Calculated properties

GGA-PBE gives a sheet of MgMnBr4 a computed band gap of 2.0 eV.
LAK predicts that monoclinic ordered Cd0.25Hg0.25Zn0.5S in Cm (6 GPa) has a computed band gap of 1.8 eV.